Crystal	Symmetry	Method	Result
Rh2InGe	Pmmn, no. 59	r2SCAN meta-GGA	absorption cross section per particle volume (C_abs/V) for a small sphere immersed in water, 400 to 700 nm 18 μm²/μm³; absorption cross section per particle volume (C_abs/V) for a small sphere immersed in water, 700 to 1350 nm 5.9 μm²/μm³
Sr5YIn6	Immm, no. 71	r2SCAN meta-GGA	absorption cross section per particle volume (C_abs/V) for a small sphere immersed in water, 400 to 700 nm 23 μm²/μm³; absorption cross section per particle volume (C_abs/V) for a small sphere immersed in water, 700 to 1350 nm 6.3 μm²/μm³
Sc2IrAuGa4	Amm2, no. 38	r2SCAN meta-GGA	spectral reflectance R(λ) at 450 nm 50 %; spectral reflectance R(λ) at 550 nm 50 %; spectral reflectance R(λ) at 633 nm 55 %; spectral reflectance R(λ) at 650 nm 55 %
FePd6Te	P4/mmm, no. 123	r2SCAN meta-GGA	on-site magnetic moment m_Fe 3.61 μB
K3Au3Bi2	R-3m, no. 166	r2SCAN+rVV10	average volume of potassium atoms by Bader partitioning 22.0 Å³; average volume of gold atoms by Bader partitioning 29.1 Å³; average volume of bismuth atoms by Bader partitioning 43.5 Å³
C12H21NO	P-1, no. 2	r2SCAN+rVV10	electric field gradient Vzz at O -16.3 ×10²¹ V/m²; ηQ(O) 0.95; magnitude of e²qQ/h at the O site 10.1 MHz; highest-frequency O NQR line 2.70 MHz; electric field gradient Vzz at N -7.25 ×10²¹ V/m²; ηQ(N) 0.04
Y6P2TeS3	C2/m, no. 12	r2SCAN meta-GGA	electric field gradient Vzz at P 0.53 ×10²¹ V/m²; ηQ(P) 0.38; electric field gradient Vzz at Te -2.11 ×10²¹ V/m²; ηQ(Te) 0.99
Ra2BiIrO6	Fm-3m, no. 225	r2SCAN meta-GGA	occupation n_6s per Bi atom 1.7; normalized first moment of the occupied Bi 6s projected density of states about EF -9.08 eV; occupation n_6p per Bi atom 1.3; normalized first moment of the occupied Bi 6p projected density of states about EF -5.69 eV; occupation n_5d per Ir atom 6.4; normalized first moment of the occupied Ir 5d projected density of states about EF -4.46 eV
Ca2Ir5Ga4	Fmmm, no. 69	r2SCAN meta-GGA	unscreened free-electron (Drude) plasma energy 3.22 eV; minimum principal-axis bare plasma energy ħω_p,min 1.87 eV; lowest plasmon excitation energy 14.04 eV; localized surface plasmon resonance quality factor −ε1/ε2 at 633 nm 0.49; percentage of solar radiation absorbed by an opaque slab 40 %; T_lum (film thickness 10 nm) 35 %
NiN2Se2	C2/m, no. 12	r2SCAN+rVV10	elastic shear modulus 13.3 GPa; E-modulus 33.2 GPa; Poisson's coefficient ν 0.25; mass density 4.08 g/cm^3; bulk modulus of elasticity 13.0 GPa; elastic anisotropy index Aᵁ 10
Y4GaSn	C2/c	r2SCAN meta-GGA	average Bader charge of Y 1.17 e; average Bader charge of Ga -2.23 e; average Bader charge of Sn -2.43 e
LiUI6	C2	HSE06 hybrid DFT	computed E_gap 1.69 eV
Rb4Ba2SnP4	Cc, no. 9	r2SCAN+rVV10	electric field gradient Vzz at Sn -3.42 ×10²¹ V/m²; ηQ(Sn) 0.72
CaTiV(PO4)3	Cc, no. 9	r2SCAN+U	nearest-neighbour P–O distance 1.50 angstrom; nearest-neighbour Ti–O distance 1.89 angstrom; nearest-neighbour V–O distance 1.93 angstrom; nearest-neighbour Ca–O distance 2.35 angstrom
Cu2SnSiAs4	I-4, no. 82	r2SCAN meta-GGA	Re(ε) at 633 nm 2.5; absorptive part ε2 of the complex permittivity for 633 nm light 6.8
CaMg2Ru	Cmcm, no. 63	r2SCAN meta-GGA	Ca 3d PDOS at EF (states/eV/Ca atom) 0.26; Ru 4d PDOS at EF (states/eV/Ru atom) 0.72
La2ZnGa10	I4/mmm, no. 139	r2SCAN meta-GGA	elastic shear modulus 26.1 GPa; E-modulus 70.1 GPa; Poisson's coefficient ν 0.34; mass density 6.71 g/cm^3; bulk modulus of elasticity 72.8 GPa; elastic anisotropy index Aᵁ 8.2
C7H9CuIN	C2/c, no. 15	r2SCAN+rVV10	n-type DOS effective mass 2.2 m0; effective density of states at the conduction band edge at 300 K 8.3e+19 cm^-3; splitting between the lowest and second-lowest conduction bands 0.16 eV; hole effective mass 3.9 m0; DOS effective mass m*_DOS (holes) 5.9 m0; VB effective density of states at 300 K 3.6e+20 cm^-3
Rb5O2F	Cmcm, no. 63	r2SCAN+rVV10	electron m* (∥ a) 0.46 m0; electron effective mass along c 0.47 m0; electron mass parallel to the b-axis 0.55 m0
C12H14CdI2N2	C2/c	r2SCAN+rVV10 shifted to the HSE06 gap	direct absorption edge (α = 1 μm⁻¹) 4.66 eV; computed E_onset − Eg 0.34 eV; direct absorption edge (α = 10 μm⁻¹) 4.75 eV; direct absorption coefficient at 589 nm 0.00 per μm; limiting efficiency of a 0.5-micrometre-thick solar cell based on the direct absorption spectrum 0.0 %
Li2FeCr(PO4)2	P21/m, no. 11	HSE06 hybrid DFT	computed E_gap 3.55 eV
MgZr2N3	Pnma, no. 62	r2SCAN meta-GGA	average Bader charge of Mg 1.72 e; average Bader charge of Zr 2.16 e; average Bader charge of N -2.01 e
ZrOF2 (zirconyl fluoride)	Pca21, no. 29	r2SCAN+rVV10	DOS effective mass m*_DOS (holes) 4.5 m0; VB effective density of states at 300 K 2.4e+20 cm^-3; energy separation between the two highest valence bands 0.05 eV
Y4Rh7Ge6	Im-3m, no. 229	r2SCAN meta-GGA	absorption cross section per particle volume (C_abs/V) for a small sphere immersed in water, 400 to 700 nm 13 μm²/μm³; absorption cross section per particle volume (C_abs/V) for a small sphere immersed in water, 700 to 1350 nm 4.2 μm²/μm³